First-principles data

1. Fe$_{3}$GaAs (P$\bar{6}$m2): DFT (r2SCAN) ΔH$_{f}$ -0.1 eV/atom
2. Ca$_{2}$MgIr$_{2}$Al (Ibam): DFT (r2SCAN) ΔH$_{f}$ -0.6 eV/atom
3. CrAu$_{3}$ (Pm$\bar{3}$m): DFT (r2SCAN) ΔH$_{f}$ -0.1 eV/atom
4. Mn$_{2}$AuGa (P4/mmm): DFT (r2SCAN) ΔH$_{f}$ -0.3 eV/atom
5. Mg3Rh2PtIn3 (P-62m): DFT (r2SCAN) ΔH$_{f}$ -0.5 eV/atom
6. C$_{12}$H$_{7}$Cl$_{3}$ (P$\bar{1}$): r2SCAN+rVV10 ΔH$_{f}$ 0.0 eV/atom
7. Ba$_{2}$AlSn$_{2}$ (Ibam): DFT (r2SCAN) ΔH$_{f}$ -0.6 eV/atom
8. La$_{8}$Si$_{3}$Te$_{4}$S (R$\bar{3}$m): r2SCAN+rVV10 ΔH$_{f}$ -1.6 eV/atom
9. Sc$_{4}$Rh$_{2}$Pt (R$\bar{3}$m): DFT (r2SCAN) ΔH$_{f}$ -1.0 eV/atom
10. Pd$_{4}$InGa$_{3}$ (R3): DFT (r2SCAN) ΔH$_{f}$ -0.6 eV/atom
11. Cs$_{2}$Tl$_{2}$CdF$_{6}$ (C2/m): DFT (r2SCAN) ΔH$_{f}$ -2.4 eV/atom
12. Ti$_{4}$Pd$_{5}$Ag (P4/mmm): DFT (r2SCAN) ΔH$_{f}$ -0.5 eV/atom